At the WC level, Be4CdCu in No. 216 (remark: doubtful) shows an electronic density of states near the Fermi level (within about 0.4 eV) of 0.146 states/eV per atom.
According to rSCAN, the point defect Cd_{Cu} in CaCuP in No. 194 (25% Cd doping) has an electronic density of states near the Fermi level (within about 0.4 eV) of 0.204 states/eV per atom.
At the r²SCAN+rVV10 level, NbHfTe4 in P-6m2 shows an electronic density of states near the Fermi level (within about 0.4 eV) of 0.538 states/eV per atom.
According to r2SCAN, the point defect Mo_{Re} in ReW6 in No. 2 (1 out of 4) has an electronic density of states near the Fermi level (within about 0.4 eV) of 0.537 states/eV per atom.
According to PBE, the neutral point defect Mn_{Zr} (13-fold site) in MnTe2Zr6 in No. 157 (27-atom supercell) has an electronic density of states near the Fermi level (within about 0.4 eV) of 0.871 states/eV per atom, a spin polarisation of the electronic states near the Fermi level of -6.33 %, a net spin magnetisation per cell of 8.023 μB and a maximum site-projected spin moment of 3.732 μB.
At the PBEsol level, the point defect Cd_{Sn} in Ni3Sn in No. 194 (1 out of 6) (remark: doubtful) shows an electronic density of states near the Fermi level (within about 0.4 eV) of 0.816 states/eV per atom.
According to PW91, the point defect C_{N} in WC-type vanadium nitride (25% C doping) (remark: doubtful) has an electronic density of states near the Fermi level (within about 0.4 eV) of 0.482 states/eV per atom.
At the PBE level, a (010)-oriented MnP-type nickel germanide surface (7.0 Å thick layer) shows an electronic density of states near the Fermi level (within about 0.4 eV) of 0.555 states/eV per atom.
At the rVV10 level, As substituting for C in Si2CGe in P3m1 (1 in 9) shows an electronic density of states near the Fermi level (within about 0.4 eV) of 0.222 states/eV per atom.
According to LDA, the point defect O_{N} in NZr2 in No. 136 (1 out of 8) has an electronic density of states near the Fermi level (within about 0.4 eV) of 0.520 states/eV per atom.
At the LDA level, Co2Ni3Si10 in No. 12 shows an electronic density of states near the Fermi level (within about 0.4 eV) of 0.215 states/eV per atom.
According to PBE, CGeSiSn in No. 25 has an electronic density of states near the Fermi level (within about 0.4 eV) of 0.304 states/eV per atom.